DFT results

With MACE-MPA-0 (machine-learned potential), we obtain for CoPd₂Zr (#123) (remark: without LO-TO splitting) a top zone-centre optical mode of 207 cm-1.
Calculations on FeCo7 (Fmmm) with PET-OMat-S (machine-learned potential) (remark: without LO-TO splitting) yield a top zone-centre optical mode of 266 cm-1.
Calculations on Fe₂Y (#227) with r²SCAN (remark: doubtful; without LO-TO splitting) yield a top zone-centre optical mode of 196 cm-1.
Calculations on Ag₂RbSe₂Tl (#164) with PET-OMat-S (machine-learned potential) (remark: without LO-TO splitting) yield a top zone-centre optical mode of 140 cm-1.
Calculations on Fe₅Hf (#216) with GGA-PBEsol (remark: without LO-TO splitting) yield a top zone-centre optical mode of 424 cm-1.
Calculations on UCuGa (P63/mmc) with r²SCAN (remark: doubtful; without LO-TO splitting) yield a top zone-centre optical mode of 187 cm-1.
Calculations on O₂Rb₅RhTe (#123) with GGA-PBEsol (remark: without LO-TO splitting) yield a top zone-centre optical mode of 680 cm-1.
With PET-OMat-S (machine-learned potential), we obtain for AsBi₂Ga₅Sb₂ (#119) (remark: without LO-TO splitting) a top zone-centre optical mode of 212 cm-1.
With HSE06, we obtain for BaNiPb₂ (#63) (remark: without LO-TO splitting) a top zone-centre optical mode of 167 cm-1.
With PET-OMat-S (machine-learned potential), we obtain for Au₅SnZn₄ (#123) (remark: without LO-TO splitting) a top zone-centre optical mode of 147 cm-1.
With GGA-PBEsol, we obtain for As₂FeY₆ (#189) (remark: without LO-TO splitting) a top zone-centre optical mode of 192 cm-1.
Calculations on FeLa₂Rh₄Sb₃ (#115) with PET-OMat-S (machine-learned potential) (remark: without LO-TO splitting) yield a top zone-centre optical mode of 232 cm-1.